[HSE06] AgK₅O₂Po in P4/mmm: elastic Debye temperature = 188.4 K
[PET-OMat-S (machine-learned potential)] In₈Rh₄Ru₂SrBa in P2/m: shear modulus (Hill average) = 35.25 GPa, Young's modulus (Hill average) = 89.69 GPa, Poisson's ratio (Hill average) = 0.272, longitudinal speed of sound in a polycrystal = 3.725 km/s, transverse speed of sound in a polycrystal = 2.084 km/s, elastic Debye temperature = 244.7 K
[LDA] Cu₂Ag₂Pt₃ in I4mm (remark: doubtful: it includes the strain energy of another functional's geometry): energy of formation = 0.00 eV per atom
[PBEsol+D3(BJ)] LaFI2 in P63/mmc (remark: without LO-TO splitting): top optical phonon = 297 cm⁻¹